monoclinic HfO2 in P21/c, Lu on Hf's site next to a vacancy of O, charge 0, spin 1/2, on the O site with 3 Hf at a mean 2.08 Å, about C1 symmetry | PBEsol on HSE06 geometries | integrated spin density summed over all Hf sites 0.51 electrons | integrated spin density summed over all Lu sites 0.15 electrons | integrated spin density summed over all O sites 0.34 electrons